DFT results

Task: estimate the r²SCAN result for Ni3As5 (Cmc21).
Answer: D_calc 7.23 g cm⁻³, energy relative to competing phases 13 meV per atom, crystal binding energy relative to isolated atoms 3.81 eV atom⁻¹ and Fermi-level density of states 0.33 per eV per atom

Q: What does r²SCAN give for Rb2SnNb4B8O24 (P1)?
A: The D_calc is 3.47 g cm⁻³ and the crystal binding energy relative to isolated atoms is 6.42 eV atom⁻¹.